- LaRhPtSi2 (space group P4/nmm): DFT (PBEsol) (remark: without LO-TO splitting) highest optical phonon frequency at Γ 368 cm⁻¹